ordered WSe$_{0.25}$Te$_{1.75}$ in No. 156 by vdW-DF2 => volume per atom 29.3 A^3/atom